RPBE//r2SCAN+rVV10 run on Cl-covered Si(001)-2×1, neutral Ge atom on Si's site, 2.36 nm² cell (remark: r2SCAN+rVV10 missed its lab check) finished: ΔE_seg (L9 → L1, surface layer), <0 favourable = 0.26 eV, segregation energy to the 2nd atomic layer from the 9th (negative = energetically favored) = -0.03 eV, segregation energy from the ninth to the third atomic layer (between the dimer rows), negative if favourable = -0.03 eV, E_seg, 9th → 3rd layer, under a dimer row (negative if favorable) = 0.02 eV, fourth-layer segregation energy between the dimer rows, referenced to the ninth layer, negative if favourable = -0.04 eV, segregation energy from the ninth to the fourth atomic layer (under a dimer row), negative if favourable = 0.04 eV
transition-state theory on RPBE//r2SCAN+rVV10 run on monoclinic HfO2(-111) ALD starting surface with 2.3 terminal hydroxyls and 2.3 bridging hydroxyls (OH) per nm², reaction O-H* + TaCl5 → O-TaCl4* + HCl (first ligand exchange), 1.31 nm² cell (remark: r2SCAN+rVV10 missed its lab check on barriers; other bonds change too; the products lie above the transition state; the saddle may be that of another motion) finished: log₁₀ of the first-order rate constant for reaction from the adsorbed state, in s⁻¹, at 100 °C = -2.1, log₁₀ of the first-order rate constant for reaction from the adsorbed state, in s⁻¹, at 200 °C = 1.2, log₁₀ of the first-order rate constant for reaction from the adsorbed state, in s⁻¹, at 300 °C = 3.3, log₁₀ of the first-order rate constant for reaction from the adsorbed state, in s⁻¹, at 400 °C = 4.8
rev-vdW-DF2 with spin-orbit coupling run on a bilayer of α-In2Se3-type Ga2Se3 (fourfold side down) on α-In2Se3-type Ga2Se3 (fourfold side up) in AcBbA BcCaB stacking, sites lettered from the bottom, anions in capitals (remark: not checked against measurements) finished: computed band gap = 0.68 eV
HSE06 run on diamond cubic silicon in Fd-3m, no. 227, Fe_i, charge +1, spin 3/2, about C3v symmetry, nucleus: Si with 4 Si at 2.33 to 2.35 Å, 4.8 Å from the atom with the most spin finished: local spin population from Voronoi analysis = 0.018 electrons, s-orbital spin population in the atom's PAW sphere = 0.002 electrons, p-projected spin magnetization within the atom's PAW sphere = 0.010 electrons
RPBE//rev-vdW-DF2 run on Al(Me-amd)(CH3)2 adsorbed on Al-terminated RuAl(100), Me-amd: N,N'-dimethylacetamidinate (remark: the same calculation in rev-vdW-DF2 missed its lab check) finished: E_ad (negative = bound) = 0.04 eV, formation energy relative to Al(s), CH4(g), NH3(g) and H2(g) = 5.67 eV
r2SCAN run on a-InGaZnO4 at a low density of 5.24 g/cm³, In atom (with a share of the trapped electrons; neighbours O at 2.13, 2.15 and 2.17 Å; nearest metal Zn at 2.71 Å; 2.02 Å from the defect) at an O vacancy holding one H (charge -1; as H on metal; the missing O was bonded to 2 In, 1 Ga and 1 Zn; nearest metals Zn at 1.8 Å, Ga at 1.9 Å, In at 2.0 Å, In at 2.6 Å and In at 3.8 Å) (remark: such values missed their lab check, which had only other elements; a learned potential made the glass; it may ionize in a larger cell; metals trap two of the electrons, and in HSE06 such forms are almost never as stable as charge +1) finished: indium-115 quadrupolar coupling C_Q = -174 MHz, EFG tensor asymmetry = 0.83
optB88-vdW//rev-vdW-DF2 run on Ta(CH3O)3(NH)*-to-Ta(CH3OH)(CH3O)2N* step on an ε-TaN(10-11) slab terminated by N atoms (remark: the same calculation in rev-vdW-DF2 missed its lab check) finished: reaction barrier measured from the adsorbed reactant = 1.28 eV
HISS run on N_O in amorphous In-Ga oxide (In:Ga = 1:1), at an O site originally bonded to Ga at 1.83 Å, In at 2.09 Å, In at 2.10 Å, Fermi level at the conduction band minimum, against ½N2 and ½O2 (remark: a learned potential made the glass; not checked against measurements, and a related check on crystals missed; one site in one model) finished: defect formation energy, q = -1 = 4.07 eV
optB88-vdW//rev-vdW-DF2 run on the reaction NH3* → NH2* + H* on Ru(0001) (remark: not checked against measurements) finished: surface reaction energy ΔE, each adsorbate in its own cell = -0.12 eV
ωB97M-V//r2SCAN+rVV10 run on (3-aminopropyl)triethoxysilane adsorbed on β-Si3N4(0001) with 6.0 F and 6.0 NH per nm², coverage 0.67 per nm², intact (remark: not checked against measurements) finished: energy of adsorption, negative when adsorption is favorable = -1.03 eV
r2SCAN + Landauer transport run on bcc Mo(110) / 7.5 C atoms per nm² / CsCl-type NiAl(110) junction, listed from the bottom up, matched at 9:6 surface cells, strained by up to 2.5%, each crystal's close-packed rows turned from the last one's by 16° (remark: this method missed its lab check on sharp joins of pure metals; an idealized interface) finished: AR = 1.40 fΩ m², average reflection probability R for electrons incident from the lower Mo side = 61.4 %, mean R for electrons entering the interface from the upper NiAl = 59.3 %, Landauer conductance per unit area = 0.4297 ×10¹⁵ S/m²
PBEsol run on diffusion of the interstitial C in bulk tetragonal WSi2 (remark: the same calculation in r2SCAN missed its lab check) finished: migration energy (E_m) = 0.92 eV
PBE0-D3(BJ)/SMD//B3LYP-D4 with no outer waters run on the aqueous equilibrium [Cu(H2O)6]²⁺ + C3H4N2 ⇌ [Cu(C3H4N2)(H2O)5]²⁺ + H2O, ligand, in any protonation state: pyrazole (remark: the same calculation in ωB97M-V/SMD missed its lab check; the method's mean absolute error on like measurements is 8.8 log units) finished: binding constant expressed as log10 K at 25 °C = 4.9
harmonic transition-state theory on rev-vdW-DF2 run on reaction AlH(Cp)* → AlH* + (Cp)* on Al/Ni-terminated NiAl(110) (remark: this method missed its lab check on barriers; the barrier may be too low, as DFT didn't follow the whole path) finished: log10(k_f/s⁻¹) at 200 °C = -0.9, log10(k_f/s⁻¹) at 300 °C = 1.4, log10(k_f/s⁻¹) at 400 °C = 3.0, log10 of the backward rate constant in site⁻¹ s⁻¹ at 300 °C and unit coverages = 4.1
RPBE + dilute-defect thermodynamics run on tetragonal Al3Os2 in I4/mmm, no. 139, Va_Al, the 2a Al site (remark: not checked against measurements) finished: effective energy of formation of the defect at low temperature, stoichiometric crystal = 3.51 eV
B2GP-PLYP-D3(BJ)//ωB97X-D3(BJ) run on gas-phase dissociative electron attachment e⁻ + AlMeBr → AlMe + Br⁻ (remark: not checked against measurements) finished: 0 K thermochemical threshold energy = -0.27 eV
optB88-vdW//rev-vdW-DF2 run on Mo(HN(CH3)2)(N(CH3)2)(NH) adsorbed on Mo/N-terminated β-Mo2N(001) (remark: the same calculation in rev-vdW-DF2 missed its lab check) finished: formation energy relative to Mo(s), CH4(g), NH3(g) and H2(g) = 1.15 eV
HSE06 run on 4H-silicon carbide, Ta_Si, 4H polytype, quasi-cubic (k) Si site, charge +1 (remark: from a small supercell, whose images affect the defect strongly) finished: d_Ta–C (3 nearest C) = 2.01 angstrom, longitudinal force constant Φ_L(Ta–C) for the 3 C atoms nearest to Ta = 18.2 eV/Å², 4th shortest Ta–C interatomic distance = 2.03 angstrom, bond-stretching force constant k between Ta and its 4th closest C atom = 16.3 eV/Å²
HISS run on O vacancy near the amorphous Al2O3/amorphous InGa3Zn2O8 interface, 5.2 Å into the amorphous Al2O3 from interface 1, at a site bonded to 4 Al (remark: one site in one model; shallow levels aren't counted; a lower structure may be missing) finished: thermodynamically stable charge state for all Fermi levels in the gap of amorphous InGa3Zn2O8 = 2 e
r2SCAN run on wurtzite-type GaN with zinc substituted on 16.7% and tantalum on 8.33% of the cation sites, stress-free, one quasi-random Ga36Zn8Ta4N48 cell, single domain (remark: not checked against measurements) finished: 33 component of the piezoelectric stress tensor e = 0.82 C m⁻², 31 component of the piezoelectric stress tensor e = -0.33 C m⁻², 15 component of the piezoelectric stress tensor e = -0.22 C m⁻², effective thin-film piezoelectric coefficient e31,f = -0.58 C m⁻²
transition-state theory on r2SCAN+rVV10 run on SiOCH model surface of methylated a-SiO2 (2.8 Si-CH3/nm², 1.4 OH/nm²), reaction O-H* + SiH3(NiPr2) → O-SiH2(NiPr2)* + H2 (SiH3(NiPr2) = (diisopropylamino)silane), 1.45 nm² cell, gas at 10 Pa (remark: this method missed its lab check on sticking probabilities; one patch of a glass that a learned potential made; the slab may have a lower form; with estimated vibrations) finished: log10(A / s⁻¹) for the reaction from the adsorbed state at 250 °C = 11.8, lg(k/s⁻¹) for the reaction starting from the adsorbed state, 250 °C = -2.9
DD-RSH-CAM run on α-quartz GeO2 in P3121, C on O's site (remark: this charge state isn't settled) finished: C–O nearest-neighbour bond length for charge +4 = 1.11 angstrom, displacement of C from the lattice site in charge state +4 = 1.13 angstrom, C–O nearest-neighbour bond length for charge +2 = 1.18 angstrom, displacement of C from the lattice site in charge state +2 = 0.43 angstrom, C–O nearest-neighbour bond length for charge 0 = 1.19 angstrom, displacement of C from the lattice site in charge state 0 = 0.36 angstrom
harmonic transition-state theory on RPBE//rev-vdW-DF2 run on F loss from MoF6* to form MoF5* and F* on the Si-terminated (112) facet of tetragonal-phase MoSi2 already carrying 16.9 Si adatoms per nm², 1.24 nm² cell (remark: the layer rearranges into a lower form than its reference; the layer has a lower arrangement that the search missed; the surface itself rearranges; counts from the reactant's rearranged layer; only an estimate, as no saddle converged; further bonds break past the saddle) finished: log10(k_f/s⁻¹) at 200 °C = 13.0, log10(k_f/s⁻¹) at 300 °C = 13.1, log10(k_f/s⁻¹) at 400 °C = 13.1
r2SCAN run on a-In-Ga-O (cation ratio In:Ga = 3:1), O atom (bonded to 2 In and 1 Ga; 3.94 Å from the defect) at an O vacancy (charge 0; the missing O was bonded to 3 In; nearest metals In at 1.8 Å, In at 2.2 Å, In at 2.3 Å, In at 2.8 Å and Ga at 3.8 Å) (remark: not checked against measurements; a learned potential made the glass; with the core hole its sign may differ) finished: initial-state O 1s core-level shift (CLS) from the mean O binding energy in the defect-free film = 0.15 eV, initial-state O 1s core-level binding energy shift relative to the same atom in the defect-free structure = 0.05 eV
HSE06 band edges on the r2SCAN+rVV10 line-up run on T-phase (P4mm) PbTiO3 (001) layer between two grounded Ag (001) contacts, 17 cation planes thick, ending in TiO2, fcc Ag strained to fit the film, abrupt single-domain model (remark: this method missed its lab check; the electrode is strained by up to 5.0%; carriers spilled into the film in r2SCAN+rVV10, so barriers and fields reflect a pinned band edge, not the interface) finished: n-type Schottky barrier with polarisation pointing away from the interface = 1.16 eV, n-type SBH (polarization into the interface) = -0.03 eV, hole Schottky barrier height with polarization pointing away from the interface = 1.68 eV, Schottky barrier for holes Φ_Bp (P toward the contact) = 2.87 eV
scalar-relativistic LDA run on single gas-phase pair of neutral Mn and Sn atoms, lowest electronic state found, head-on collision, by centre-of-mass energy (remark: not checked against measurements) finished: closest-approach distance at 1000 eV = 0.610 angstrom, closest-approach distance at 3000 eV = 0.4341 angstrom
PBE0-D3(BJ)//ωB97X-D3(BJ) run on loss of PF3 from Cr(PF3)2 to give Cr(PF3) in the gas phase (remark: not checked against measurements) finished: bond dissociation energy (BDE) at 0 K = 0.32 eV
r2SCAN ΔSCF on r2SCAN+rVV10 geometries run on bare Rh(111), C atom (in CO; bonded to O, and to 3 Rh of the surface) of the adsorbed product of the step W(CO)5* → W(CO)4* + CO* (earlier: W(CO)6 dissociates at its bond to CO), coverage 1.01 per nm² (remark: its lab check passed, but had no case like this; the product may have lower forms) finished: C 1s core-electron binding energy (CEBE) from E_F on a scale anchored to one measured line = 285.23 eV
PBE0-D3(BJ)/SMD//B3LYP-D4 run on hydrolysis of the Si–N bond in the silicon nitride cluster model Si(OH)3-N(SiH3)2 by water in aqueous solution, 3 further explicit waters, in pure water, associative path (remark: this method missed its lab check; the change with temperature is unreliable; ωB97M-V's Si-N barriers are far below those from measured etch rates) finished: decadic logarithm of the Eyring–Polanyi rate per bond in s⁻¹ at 80 °C in neat water = -2.8, decadic logarithm of the Eyring–Polanyi rate per bond in s⁻¹ at 160 °C in neat water = -1.9
rev-vdW-DF2 on r2SCAN+rVV10 geometries run on one Ti adatom on free-standing graphene with an isolated C vacancy at a biaxial tensile strain of 4% (remark: the same calculation in r2SCAN+rVV10 missed its lab check) finished: binding strength at the deepest site, measured from the isolated atom (positive if bound) = 9.23 eV, energy at the global minimum site vs. adatom on the pristine sheet = -7.05 eV
PBE0-D3(BJ)//ωB97X-D3(BJ) run on gaseous OsMe⁻, triplet, anion of: methylosmium (remark: the singlet is spin-contaminated, so the true gap is probably about twice this; a ground state's spin is unsure) finished: electronic energy difference (singlet minus triplet) = 0.45 eV
optB88-vdW//rev-vdW-DF2 run on SiN(CH3)2* -> N(CH3)2* + Si* on Mo3Si(110) with Si termination (remark: the same calculation in rev-vdW-DF2 missed its lab check) finished: reaction barrier measured from the adsorbed reactant = 0.20 eV